Calculated properties

Formula, Symmetry, Theory, V/N [Å³/atom]
LaYAl2O6, "P4/mmm, #123", r²SCAN, 10